We ran Stillinger-Weber (force field) on S1 Se1 Te2 Zn4 (Cm) (uniaxial strain ∥ [001]: +0.8%) and found that its strain-induced change in total energy is 0.418 meV per atom and its σ (uniaxial, tension positive) is 0.685 GPa.
We ran r2SCAN+SOC on Ge1 Ni2 S4 (Fd-3m) (-3% biaxial strain parallel to (001)) (remark: doubtful) and found that its strain-induced change in total energy is 2.637 meV per atom.
When CuAgB2Se4 (I-4) (+1.5% biaxial strain in the (001) plane) is calculated with BEEF-vdW, the strain-induced change in total energy is 2.208 meV per atom and the half-trace of the in-plane stress tensor (compression negative) is 1.242 GPa.
When scheelite-type lutetium orthovanadate (+2.4% axial strain along [100] at fixed cross-section) is calculated with r2SCAN, the strain-induced change in total energy is 4.784 meV per atom and the σ (uniaxial, tension positive) is 6.282 GPa.
We ran PBEsol on zinc gallium selenide (ZnGa2Se4) (Fd-3m) (uniaxial strain ∥ [110]: -4.5%) and found that its strain-induced change in total energy is 11.59 meV per atom and its σ (uniaxial, tension positive) is -3.912 GPa.
When Ag1 Al1 Cu1 Mn1 (F-43m) (-2% biaxial strain parallel to (001)) is calculated with MACE-MPA-0 (machine-learned potential), the strain-induced change in total energy is 1.060 meV per atom and the half-trace of the in-plane stress tensor (compression negative) is -0.447 GPa.
When Nb5 Se4 (I4/m) (under biaxial strain of +3% in the (110) plane, other dimensions fixed) is calculated with MACE-MPA-0 (machine-learned potential), the strain-induced change in total energy is 25.47 meV per atom and the half-trace of the in-plane stress tensor (compression negative) is 6.647 GPa.
We ran PET-OMAD-S (machine-learned potential) on CuAlTe2 (I-42d) (-1.5% biaxial strain in the (001) plane) and found that its strain-induced change in total energy is 2.233 meV per atom and its half-trace of the in-plane stress tensor (compression negative) is -0.925 GPa.
When Li3AsO4 (P-43n) (+1.5% biaxial strain in the (001) plane) is calculated with PET-OMAD-S (machine-learned potential), the strain-induced change in total energy is 1.896 meV per atom and the half-trace of the in-plane stress tensor (compression negative) is 1.911 GPa.
We ran MACE-MPA-0 (machine-learned potential) on Bi2 Ge1 O5 (Cmc21) (-1.5% biaxial strain parallel to (001)) and found that its strain-induced change in total energy is 3.551 meV per atom and its half-trace of the in-plane stress tensor (compression negative) is -2.551 GPa.
When Ir2 Nb3 Zr3 (Pmm2) (sheared by +3.38% between the [100] and [001] axes) is calculated with CHGNet 0.3.0 (machine-learned potential), the strain-induced change in total energy is 2.247 meV per atom and the shearing stress (τ) is 1.140 GPa.
We ran PET-MAD-S 1.6 (machine-learned potential) on In7 Pt4 Rh2 Sn1 (Pm) (uniaxial strain ∥ [100]: -0.8%) and found that its strain-induced change in total energy is 0.248 meV per atom and its σ (uniaxial, tension positive) is -0.504 GPa.